Within r2SCAN+rVV10, K3Cu3Nb2S8 (C2/c) is found to have a shear modulus of elasticity of 11.2 GPa, a modulus of elasticity of 28.4 GPa, a Poisson's ratio ν of 0.27, a density of 3.20 g/cm^3, a bulk modulus of 17.0 GPa and an elastic anisotropy (universal index) of 3.2.
Within r2SCAN+rVV10, monoclinic Sr4Bi6Se13 (P21/m, monoclinic) is found to have an energy above hull (E_hull) of 0.0 meV atom⁻¹, an E_coh per atom of 3.65 eV/atom, a density of 6.55 g/cm^3 and a heat of formation with spin-orbit effects included of -1.054 eV/atom.